CaCoZnP in P4/nmm, no. 129 by HSE06 hybrid DFT => max. abs. magnetic moment per Co atom (within atomic spheres) 0.77 Bohr magnetons
Tl2BaFe3F12 in C2/m by HSE06 hybrid DFT => max. abs. magnetic moment per Fe atom (within atomic spheres) 4.08 Bohr magnetons, max. abs. magnetic moment per F atom (within atomic spheres) 0.11 Bohr magnetons